First-principles data

Task: estimate the EAM (force field) result for Fe3Co4Pd3 (P3m1).
Answer: bulk modulus 153 GPa